DFT results

Crystal & Case & Method & Remark & Defect-pair binding energy with a neighbouring V_Ru (positive: attractive, negative: repulsive) [eV] & Vacancy exchange barrier with a neighboring Ru vacancy [eV] \\
\hline
Mg substituting for Ru in amorphous Ru50Ta50 & mean value over the sites sampled & RPBE on r2SCAN geometries & not checked against measurements; a learned potential made the glass; only 1 site gave a value; sites were chosen for an easy hop of the host's atom & 0.06 & 0.47 \\